Formula  Case  Method  Result
first intermediate in the aqueous cleavage of the Si-C bond of SiF3-C6H5 (a cluster model of a low-k film, as made or after a plasma) by F⁻  3 further explicit waters, etchant at 1 mol/L, associative path; at this point: adduct  ωB97M-V/SMD//B3LYP-D4  WBI of the Si–C bond to the leaving group 0.73; intrinsic atomic orbital partial charge on the central silicon atom 1.95 e; partial charge on the leaving carbon from intrinsic atomic orbital analysis -0.45 e
the second transition state in the aqueous cleavage of the Si-C bond of Si(OH)F2-CH2SiH3 (a cluster model of SiC or SiCO) by NH2O⁻  3 further explicit waters, etchant at 1 mol/L, associative path; at this point: Si-C breaks and H transfer  ωB97M-V/SMD//B3LYP-D4  WBI of the Si–C bond to the leaving group 0.26; intrinsic atomic orbital partial charge on the central silicon atom 1.87 e; partial charge on the leaving carbon from intrinsic atomic orbital analysis -1.13 e
intermediate in the aqueous oxidation of the Si-C bond of Si(OH)2F-CH3 (a cluster model of a low-k organosilicate) by H2O2 with F⁻  3 further explicit waters, etchant at 1 mol/L, its parts already together, multistep oxidation; at this point: adduct  ωB97M-V/SMD//B3LYP-D4  WBI of the Si–C bond to the leaving group 0.76; intrinsic atomic orbital partial charge on the central silicon atom 1.81 e; partial charge on the leaving carbon from intrinsic atomic orbital analysis -0.93 e
the intermediate in the aqueous cleavage of the Si-C bond of Si(OH)3-CF3 (a cluster model of a low-k film, as made or after a plasma) by F⁻  3 further explicit waters, etchant at 1 mol/L, associative path; at this point: adduct  ωB97M-V/SMD//B3LYP-D4  WBI of the Si–C bond to the leaving group 0.59; intrinsic atomic orbital partial charge on the central silicon atom 1.79 e; partial charge on the leaving carbon from intrinsic atomic orbital analysis 0.54 e; Wiberg bond index (WBI) for the new Si-F bond 0.49
intermediate in the aqueous oxidation of the Si-C bond of Si(OSiH3)2(OH)-CH3 (a cluster model of a low-k organosilicate) by H2O2 with F⁻  3 further explicit waters, etchant at 1 mol/L, its parts already together, multistep oxidation; at this point: adduct  ωB97M-V/SMD//B3LYP-D4  WBI of the Si–C bond to the leaving group 0.78; intrinsic atomic orbital partial charge on the central silicon atom 1.76 e; partial charge on the leaving carbon from intrinsic atomic orbital analysis -0.92 e